Calculated properties

- non-crystalline InGaZnO4 carrying 6.9 OH per nm² of surface, In atom (bonded to 3 Cl, and to 2 O of the surface) of intact adsorbed InCl3, surface concentration Γ = 0.86 nm⁻²: r²SCAN on r²SCAN+rVV10 geometries (remark: one small patch, and a learned potential made the glass; the surface is metastable, as it has a lower form; partly dissociated, with a bond stretched by over 18%; a bond of the surface opens) Bader charge on In in the ground state 1.77 e, final-state Bader charge of In, including the core-hole charge 2.17 e, Bader electrons gained by the adsorbate upon core-hole creation (overestimates the charge transfer) 0.27
- c-In2O3, substitutional Se on the O site (Se_O), defect charge of +2: r2SCAN Bader atomic charge at a single In site (distance to defect centre: 3.3 Å) 1.94 e, mean Bader charge per atom for 2 O atoms lying 3.3 Å from the defect center -1.27 e, Bader atomic charge at a single In site (distance to defect centre: 3.4 Å) 1.94 e, mean Bader charge per atom for 2 O atoms lying 3.4 Å from the defect center -1.27 e, Bader atomic charge at a single O site (distance to defect centre: 3.5 Å) -1.27 e, Bader atomic charge at a single O site (distance to defect centre: 3.9 Å) -1.26 e
- CuAu-type InGaAs2, vacancy–vacancy complex (V_As–V_Ga), In and Ga in alternate (001) planes (the real alloy is mostly random), charge 0, atom: In with 3 As at 2.58 to 2.59 Å, 3.1 Å from the defect: r2SCAN ground-state Bader charge of In 0.66 e, Δq_Bader(In) relative to the pristine bulk -0.05 e